Computed values

formula & space group & method & magnetic moment per atom [Bohr magnetons per atom] \\
\hline
monoclinic Sc₂AlGe₂ & C2/m, no. 12 & DFT-r2SCAN & 0.00 \\
Ti5B4N3 & P-3m1 & DFT-PBE & 0.00 \\
triclinic palladium(II) fluoride (PdF₂) & P1̄, no. 2 & DFT-r2SCAN & 0.00 \\
rhombohedral Mg₇Bi₄Te & R3̄m, no. 166 & r2SCAN+rVV10 & 0.00 \\
orthorhombic K₂HfSb₂ & Ibam, no. 72 & DFT-PBE & 0.00 \\
monoclinic IrSeBr & C2/m, no. 12 & r2SCAN+rVV10 & 0.00 \\
CsW2Cl7 & P42/mmc & r2SCAN+U & 0.00 \\
O3-type sodium chromium disulfide & - & DFT-PBE & 0.00 \\
rhombohedral NH₃Br & R3m, no. 160 & r2SCAN+D4 & 0.00 \\
monoclinic Be₄ZrN₄ & P2/m, no. 10 & DFT-r2SCAN & 0.00 \\
tetragonal K₄Mn₇As₆ & P4̄m2, no. 115 & DFT-r2SCAN & 0.29 \\
BePO3F & P21 & r2SCAN+rVV10 & 0.00 \\
tetragonal TaMoO₄ & P4̄2₁m, no. 113 & r2SCAN+U & 0.00 \\
Tl6SI4 & P4/mnc & r2SCAN+rVV10 & 0.00 \\
tetragonal ScZrPt₂In & P4₂/mnm, no. 136 & DFT-r2SCAN & 0.00 \\
orthorhombic FeTi₂O₆ & Fddd, no. 70 & r2SCAN+U & 0.00 \\